{"formula": "In2Ag4Cl5Br", "sg": "P3m1", "xc": "GLLB-SC", "calculated smallest direct gap [eV]": 3.411}
{"formula": "hcp Sc", "sg": "P63/mmc", "xc": "DFT (r2SCAN)", "density of states within about 0.2 eV of the Fermi level [states/eV per atom]": 1.931, "mean Fermi velocity [10⁵ m/s]": 2.367}
{"formula": "ordered Ga0.5Al0.5Sb", "sg": "R3m", "case": "under uniaxial strain of -4.5% in the [11-20] direction", "xc": "DFT (PBEsol)", "volume [Å³/atom]": 28.3}
{"formula": "SnSiO4", "sg": "P-421m", "xc": "SevenNet-0 (machine-learned potential)", "volume [Å³/atom]": 10.2}
{"formula": "AuMn", "sg": "Pm-3m", "xc": "PET-OMat-S (machine-learned potential)", "remark": "not the ground state", "bulk modulus [GPa]": 104}
{"formula": "Mg2CdZn3O6", "sg": "Cm", "xc": "DFT (LDA)", "remark": "doubtful", "hole mass (harmonic mean over directions) [m_e]": 0.792}
{"formula": "MgZn6O7", "sg": "C2/m", "case": "under uniaxial strain of +2.4% in the [010] direction", "xc": "DFT (r2SCAN)", "mean electron mass [m_e]": 0.23}
{"formula": "ordered Mg0.25Cd0.125Zn0.625Te", "sg": "R3m", "xc": "DFT (PBE)", "hole mass (harmonic mean over directions) [m_e]": 0.342}
{"formula": "Pb2CoZnS4", "sg": "P4/mmm", "case": "at 3 GPa", "xc": "DFT (PBEsol)", "change in volume [%]": -5.844}
{"formula": "BiSbTe", "sg": "P3m1", "xc": "vdW-DF-cx", "volume [Å³/atom]": 33.5}
{"formula": "Li2LaIn", "sg": "Fm-3m", "xc": "WC", "density of states within about 0.2 eV of the Fermi level [states/eV per atom]": 0.303, "mean Fermi velocity [10⁵ m/s]": 3.582}
{"formula": "chalcopyrite CuBS2", "case": "+1% equibiaxial strain in (001), other strain components zero", "xc": "MACE-MPA-0 (machine-learned potential)", "energy relative to the unstrained cell [meV/atom]": 2.081, "mean in-plane stress, positive in tension [GPa]": 2.283}